Calculated properties

compound, system, theory, remark, result
the aqueous cleavage of the Si-O bond of Si(OSiH3)F2-OSiH3 (a cluster model of SiO2) by HF, "3 further explicit waters, etchant at 1 mol/L, associative path", ωB97M-V/C-PCM//B3LYP-D4, "this method missed its lab check; in ωB97M-V/SMD it lies below a neighboring minimum, so is no barrier from that side", "ΔG of TS2 vs. separated reactants (H transfer, 25 °C) 38.0 kJ mol⁻¹"
the aqueous cleavage of the B-O bond of B(OH)2-OPO(OH)2 (a cluster model of borophosphosilicate glass) by OH⁻, "3 further explicit waters, etchant at 1 mol/L, associative path", DLPNO-CCSD(T)/CBS//B3LYP-D4 plus ωB97M-V/SMD solvation, "this method missed its lab check; in ωB97M-V/SMD it lies below a neighboring minimum, so is no barrier from that side", "ΔG of TS2 vs. separated reactants (H transfer, 25 °C) -71.7 kJ mol⁻¹"
acid hydrolysis of the Si–N bond in the silicon nitride cluster model Si(NH2)2F-NH2 by H3O⁺ in aqueous solution, "explicit solvation by 3 further H2O, 1 mol dm⁻³ etchant, by an associative mechanism", LC-ωPBE-D3(BJ)/SMD//B3LYP-D4, "this method missed its lab check; in ωB97M-V/SMD it lies below a neighboring minimum, so is no barrier from that side", "ΔG of TS2 vs. separated reactants (H transfer, 25 °C) -19.5 kJ mol⁻¹; ΔG‡ of TS3 (step with 2 H transfers) with respect to the separated reactants at 25 °C -25.4 kJ mol⁻¹"
aqueous cleavage of the Si-O bond of Si(OH)3-OAl(OH)3⁻ (a cluster model of a silicate of Al) by OH⁻, "explicit solvation by 3 further H2O, 1 mol dm⁻³ etchant, by an associative mechanism", r²SCAN-D4/SMD//B3LYP-D4, "this method missed its lab check; in ωB97M-V/SMD it lies below a neighboring minimum, so is no barrier from that side; continuum solvation is poor at so high a charge; includes the metal's uptake of water; the metal may hold too few waters; forms with a further bridge, which can be much lower, were left out", "ΔG of TS2 vs. separated reactants (H transfer, 25 °C) 59.8 kJ mol⁻¹; free energy at 25 °C of the third activated complex (cleavage of the Si-O bond) with the separated reactants taken as zero 67.4 kJ mol⁻¹"
V–O bond cleavage in VO(OH)2-OVO(OH)2 (a cluster model of V2O5) by H3PO4 in aqueous solution, "with 3 extra explicit water molecules and 1 M etchant, route where the new group first attaches to the metal", ωB97M-V/SMD//B3LYP-D4, "this method missed its lab check; in ωB97M-V/SMD it lies below a neighboring minimum, so is no barrier from that side; includes the metal's uptake of water; the metal may hold too few waters; forms with a further bridge, which can be much lower, were left out", "ΔG of TS2 vs. separated reactants (H transfer, 25 °C) 34.6 kJ mol⁻¹"
the aqueous cleavage of the Si-Si bond of SiH2(SiH3)-SiH3 (a cluster model of silicon) by HF2⁻, "3 further explicit waters, etchant at 1 mol/L, associative path", PBE0-D3(BJ)/SMD//B3LYP-D4, "this method missed its lab check; no saddle was found, so a constrained structure stands in for it", "Gibbs free energy ΔG at 25 °C of the second transition state, in which the Si–Si bond breaks, referenced to infinitely separated reactants 116.9 kJ mol⁻¹"
the aqueous cleavage of the Si-Si bond of SiH2(SiH3)-SiH3 (a cluster model of silicon) by HO2⁻ (keeping its O-O bond), "3 further explicit waters, etchant at 1 mol/L, associative path", LC-ωPBE-D3(BJ)/SMD//B3LYP-D4, "this method missed its lab check; no saddle was found, so a constrained structure stands in for it", "Gibbs free energy ΔG at 25 °C of the second transition state, in which the Si–Si bond breaks, referenced to infinitely separated reactants 84.2 kJ mol⁻¹"
the aqueous cleavage of the Si-O bond of Si(C3H7)(OH)2-OSiH3 (a cluster model of a low-k film or a silane's monolayer) by HF, "3 further explicit waters, etchant at 1 mol/L, associative path", LC-ωPBE-D3(BJ)/SMD//B3LYP-D4, "this method missed its lab check; in ωB97M-V/SMD it lies below a neighboring minimum, so is no barrier from that side", "ΔG of TS2 vs. separated reactants (H transfer, 25 °C) 52.4 kJ mol⁻¹; free energy at 25 °C of the third activated complex (cleavage of the Si-O bond) with the separated reactants taken as zero 52.0 kJ mol⁻¹"
oxidation of the Si-Ge bond in the SiGe cluster model Si(OH)3-GeH3 by aqueous peracetic acid, "stepwise oxidative pathway, 1 M etchant, 3 added explicit waters", LC-ωPBE-D3(BJ)/SMD//B3LYP-D4, "this method missed its lab check; in ωB97M-V/SMD it lies below a neighboring minimum, so is no barrier from that side", "ΔG of TS2 vs. separated reactants (H transfer, 25 °C) 60.5 kJ mol⁻¹"
aqueous cleavage of the Si-F bond of Si(OH)3-F by water (helped by NH4⁺), "explicit solvation by 3 further H2O, 1 mol dm⁻³ etchant, by an associative mechanism", r²SCAN-D4/SMD//B3LYP-D4, "this method missed its lab check; in ωB97M-V/SMD it lies below a neighboring minimum, so is no barrier from that side", "ΔG of TS2 vs. separated reactants (H transfer, 25 °C) 36.0 kJ mol⁻¹"
the aqueous cleavage of the Si-N bond of Si(OH)3-NH2 (a cluster model of silicon nitride) by acid hydrolysis with H3O⁺, "3 further explicit waters, etchant at 1 mol/L, associative path", ωB97M-V/C-PCM//B3LYP-D4, "this method missed its lab check; in ωB97M-V/SMD it lies below a neighboring minimum, so is no barrier from that side", "ΔG of TS2 vs. separated reactants (H transfer, 25 °C) -5.6 kJ mol⁻¹"
the aqueous cleavage of the Si-Si bond of SiH2(OH)-SiH(SiH3)2 (a cluster model of silicon) by F⁻, "3 further explicit waters, etchant at 1 mol/L, associative path", r²SCAN-D4/SMD//B3LYP-D4, "this method missed its lab check; in ωB97M-V/SMD it lies below a neighboring minimum, so is no barrier from that side", "Gibbs free energy ΔG at 25 °C of the second transition state, in which the Si–Si bond breaks, referenced to infinitely separated reactants 31.8 kJ mol⁻¹"
HF-induced B–O bond rupture in aqueous solution for the borosilicate glass model B(OH)F-OSi(OH)3, "explicit solvation by 3 further H2O, 1 mol dm⁻³ etchant, by an associative mechanism", DLPNO-CCSD(T)/CBS//B3LYP-D4 plus ωB97M-V/SMD solvation, "this method missed its lab check; in ωB97M-V/SMD it lies below a neighboring minimum, so is no barrier from that side", "ΔG of TS2 vs. separated reactants (H transfer, 25 °C) 13.4 kJ mol⁻¹"
acid hydrolysis of the Si–N bond in the silicon nitride cluster model Si(NH2)F2-N(SiH3)2 by H3O⁺ in aqueous solution, "explicit solvation by 3 further H2O, 1 mol dm⁻³ etchant, by an associative mechanism", LC-ωPBE-D3(BJ)/SMD//B3LYP-D4, "this method missed its lab check; in ωB97M-V/SMD it lies below a neighboring minimum, so is no barrier from that side", "ΔG of TS2 vs. separated reactants (H transfer, 25 °C) -5.9 kJ mol⁻¹"
ethylenediamine-promoted Si–O bond hydrolysis of the SiO2 cluster model Si(OSiH3)2F-OSiH3 in water, "explicit solvation by 3 further H2O, 1 mol dm⁻³ etchant, by an associative mechanism", LC-ωPBE-D3(BJ)/SMD//B3LYP-D4, "this method missed its lab check; in ωB97M-V/SMD it lies below a neighboring minimum, so is no barrier from that side", "ΔG of TS2 vs. separated reactants (H transfer, 25 °C) 3.2 kJ mol⁻¹"
rupture of the Si–O bond of Si(OSiH3)(OH)2-OSiH3 (a molecular model of SiO2) by H2PO4⁻-assisted water attack in aqueous medium, "explicit solvation by 3 further H2O, 1 mol dm⁻³ etchant, by an associative mechanism", ωB97M-V/SMD//B3LYP-D4, "this method missed its lab check; in ωB97M-V/SMD it lies below a neighboring minimum, so is no barrier from that side", "ΔG of TS2 vs. separated reactants (H transfer, 25 °C) 55.7 kJ mol⁻¹"
Si–O bond cleavage in SiF3-OSi(OH)3 (a cluster model of SiO2) by HCl in aqueous solution, "3 additional explicit water molecules, 1 M preassociated etchant, associative pathway", ωB97M-V/C-PCM//B3LYP-D4, "this method missed its lab check; in ωB97M-V/SMD it lies below a neighboring minimum, so is no barrier from that side", "ΔG of TS2 vs. separated reactants (H transfer, 25 °C) 59.3 kJ mol⁻¹"
aqueous-phase H3O⁺-promoted hydrolysis of the Si–O linkage in Si(OH)F2-OH, "explicit solvation by 3 further H2O, 1 mol dm⁻³ etchant, by an associative mechanism", r²SCAN-D4/SMD//B3LYP-D4, "this method missed its lab check; in ωB97M-V/SMD it lies below a neighboring minimum, so is no barrier from that side; probably too high, as the hydronium must stay beside the bond", "ΔG of TS2 vs. separated reactants (H transfer, 25 °C) 45.9 kJ mol⁻¹; ΔG‡ for H transfer via TS3 measured from the separated reactants at 25 °C 46.4 kJ mol⁻¹"
water-induced Ga–P bond scission in aqueous Ga(OH)2(H2O)-PH2 (a molecular model of GaP), "microsolvated by 2 additional waters, hydrolysis in pure water", DLPNO-CCSD(T)/CBS//B3LYP-D4 plus ωB97M-V/SMD solvation, "this method missed its lab check; in ωB97M-V/SMD it lies below a neighboring minimum, so is no barrier from that side; includes the metal's uptake of water; the metal may hold too few waters", free energy of the second transition state (Ga–P bond breaking) relative to the isolated reactants at 25 °C 19.3 kJ mol⁻¹
the aqueous cleavage of the Si-O bond of Si(OH)F2-OSiH3 (a cluster model of SiO2) by water, "3 further explicit waters, in pure water, associative path", PBE0-D3(BJ)/SMD//B3LYP-D4, "this method missed its lab check; in ωB97M-V/SMD it lies below a neighboring minimum, so is no barrier from that side", "ΔG of TS2 vs. separated reactants (H transfer, 25 °C) 25.5 kJ mol⁻¹"
HF2⁻-induced cleavage in water of the Si-Si bond in the SiH-Si dimer of a silicon cluster model (a nine-atom Si(100) cage plus H caps), "explicit solvation by 3 further H2O, 1 mol dm⁻³ etchant, by an associative mechanism", PBE0-D3(BJ)/SMD//B3LYP-D4, "this method missed its lab check; no saddle was found, so a constrained structure stands in for it", "Gibbs free energy ΔG at 25 °C of the second transition state, in which the Si–Si bond breaks, referenced to infinitely separated reactants 82.7 kJ mol⁻¹"
"aqueous cleavage of the Sn-O bond of Sn(OH)3-OIn(OH)2(H2O) (a cluster model of an oxide of In, Ga, Zn or Sn, such as IGZO or ITO) by H2O2 (keeping its O-O bond)", "with 3 extra explicit water molecules and 1 M etchant, route where the new group first attaches to the metal", ωB97M-V/SMD//B3LYP-D4, "this method missed its lab check; in ωB97M-V/SMD it lies below a neighboring minimum, so is no barrier from that side; includes the metal's uptake of water; the metal may hold too few waters; forms with a further bridge, which can be much lower, were left out", "ΔG of TS2 vs. separated reactants (H transfer, 25 °C) -88.9 kJ mol⁻¹"
the aqueous cleavage of the B-O bond of B(OH)2-OB(OH)2 (a cluster model of B2O3) by HF, "3 further explicit waters, etchant at 1 mol/L, associative path", r²SCAN-D4/SMD//B3LYP-D4, "this method missed its lab check; in ωB97M-V/SMD it lies below a neighboring minimum, so is no barrier from that side", "ΔG of TS2 vs. separated reactants (H transfer, 25 °C) 19.5 kJ mol⁻¹"
HF2⁻-induced splitting of Si(OSiH3)(OH)2-OSiH3 (SiO2 model cluster) at its Si–O bond under aqueous conditions, "explicit solvation by 3 further H2O, 1 mol dm⁻³ etchant, by an associative mechanism", PBE0-D3(BJ)/SMD//B3LYP-D4, "this method missed its lab check; in ωB97M-V/SMD it lies below a neighboring minimum, so is no barrier from that side; the vibrations don't confirm a saddle", "ΔG of TS2 vs. separated reactants (H transfer, 25 °C) 39.8 kJ mol⁻¹"